Formula & Symmetry & Case & Functional & Remark & Result \\
\hline
orthorhombic ZrTi$_{3}$Si$_{2}$Ge$_{2}$ & Pmm2, No. 25 & - & r2SCAN & - & density of states N(E) averaged over approximately E$_{F}$ ± 0.2 eV 0.437 states/eV per atom \\
tetragonal CdSnS$_{2}$ & P4/mmm, No. 123 & - & LAK & - & density of states N(E) averaged over approximately E$_{F}$ ± 0.2 eV 0.137 states/eV per atom \\
tetragonal W$_{5}$Co$_{3}$Pt$_{2}$ & P4/mmm, No. 123 & - & rev-vdW-DF2 & - & density of states N(E) averaged over approximately E$_{F}$ ± 0.2 eV 0.673 states/eV per atom \\
orthorhombic CuSbF$_{4}$ & Cmmm, No. 65 & under 6 GPa pressure & PBEsol & doubtful & density of states N(E) averaged over approximately E$_{F}$ ± 0.2 eV 0.483 states/eV per atom \\
TiTaCAl & R3m & - & RPBE & - & density of states N(E) averaged over approximately E$_{F}$ ± 0.2 eV 0.329 states/eV per atom; average v$_{F}$ 3.628 10⁵ m/s \\
trigonal TaMo$_{2}$S$_{3}$Se$_{3}$ & P3m1, No. 156 & - & PBE+D3(BJ) & - & density of states N(E) averaged over approximately E$_{F}$ ± 0.2 eV 0.268 states/eV per atom \\
TiSe2 & - & sheet & RPBE & doubtful & density of states N(E) averaged over approximately E$_{F}$ ± 0.2 eV 0.245 states/eV per atom \\
tetragonal W$_{2}$Ni & I4/mmm, No. 139 & - & r2SCAN & - & density of states N(E) averaged over approximately E$_{F}$ ± 0.2 eV 1.265 states/eV per atom; average v$_{F}$ 2.149 10⁵ m/s \\
orthorhombic TaNbV$_{2}$N$_{4}$ & Pmm2, No. 25 & (001)-plane biaxial strain: +3% & r2SCAN & - & density of states N(E) averaged over approximately E$_{F}$ ± 0.2 eV 0.079 states/eV per atom \\
cubic ordered Ta$_{0.5}$Nb$_{0.5}$V$_{2}$ & F$\bar{4}$3m, No. 216 & - & LDA (VWN) & - & density of states N(E) averaged over approximately E$_{F}$ ± 0.2 eV 1.478 states/eV per atom \\
delta-TaN & Fm-3m & - & LDA & - & density of states N(E) averaged over approximately E$_{F}$ ± 0.2 eV 0.370 states/eV per atom; average v$_{F}$ 10.31 10⁵ m/s \\
VCoGe & P63/mmc & on the lattice of MnCoGe & PBE & - & density of states N(E) averaged over approximately E$_{F}$ ± 0.2 eV 1.003 states/eV per atom; maximum local spin moment 0.000 Bohr magnetons \\
hexagonal In & P6$_{3}$/mmc, No. 194 & - & rev-vdW-DF2 & - & density of states N(E) averaged over approximately E$_{F}$ ± 0.2 eV 0.412 states/eV per atom \\
trigonal PbMoCSn & P3m1, No. 156 & - & PBEsol & - & density of states N(E) averaged over approximately E$_{F}$ ± 0.2 eV 0.644 states/eV per atom; average v$_{F}$ 4.608 10⁵ m/s \\
trigonal ZrVN$_{2}$ & P$\bar{3}$m1, No. 164 & (0001)-plane biaxial strain: -1.5% & r2SCAN & - & density of states N(E) averaged over approximately E$_{F}$ ± 0.2 eV 0.640 states/eV per atom; average v$_{F}$ 3.414 10⁵ m/s \\
monoclinic HfVMo$_{2}$ & P2/m, No. 10 & - & WC & - & density of states N(E) averaged over approximately E$_{F}$ ± 0.2 eV 1.114 states/eV per atom; average v$_{F}$ 3.918 10⁵ m/s \\
orthorhombic HfZr$_{2}$Nb$_{2}$C$_{2}$N$_{3}$ & Imm2, No. 44 & - & PBE & - & density of states N(E) averaged over approximately E$_{F}$ ± 0.2 eV 0.312 states/eV per atom \\
tetragonal Bi$_{2}$Mn$_{2}$O$_{3}$Se$_{2}$ & I4/mmm, No. 139 & +3% [100] uniaxial strain, lateral dimensions fixed & LDA & not the ground state & density of states N(E) averaged over approximately E$_{F}$ ± 0.2 eV 0.402 states/eV per atom; spin polarization ratio near the Fermi energy -4.04 %; maximum local spin moment 3.794 Bohr magnetons \\
tetragonal TaCo$_{2}$Al & P4/mmm, No. 123 & - & LDA & - & density of states N(E) averaged over approximately E$_{F}$ ± 0.2 eV 0.721 states/eV per atom; average v$_{F}$ 3.752 10⁵ m/s \\
orthorhombic ZrTa$_{3}$Si$_{4}$ & Pmm2, No. 25 & - & PW91 & - & density of states N(E) averaged over approximately E$_{F}$ ± 0.2 eV 0.472 states/eV per atom \\
fluorite-type CoSi$_{2}$ & - & under 4 GPa pressure & rSCAN & - & density of states N(E) averaged over approximately E$_{F}$ ± 0.2 eV 0.317 states/eV per atom; average v$_{F}$ 7.917 10⁵ m/s \\
L12 TaIr$_{3}$ & Pm$\bar{3}$m, No. 221 & - & r2SCAN & - & density of states N(E) averaged over approximately E$_{F}$ ± 0.2 eV 0.315 states/eV per atom; average v$_{F}$ 6.536 10⁵ m/s; Voigt–Reuss–Hill shear modulus 224.1 GPa; isotropic Young's modulus in the Voigt–Reuss–Hill (VRH) scheme 554.5 GPa; elastic modulus C$_{11}$ 576.3 GPa; elastic modulus C$_{12}$ 239.3 GPa \\
tetragonal AuLi$_{2}$AsTe$_{4}$ & P$\bar{4}$2m, No. 111 & - & PBEsol & - & density of states N(E) averaged over approximately E$_{F}$ ± 0.2 eV 0.376 states/eV per atom \\
Zr7Nb2 & P-6m2 & - & optB86b-vdW & - & density of states N(E) averaged over approximately E$_{F}$ ± 0.2 eV 1.205 states/eV per atom \\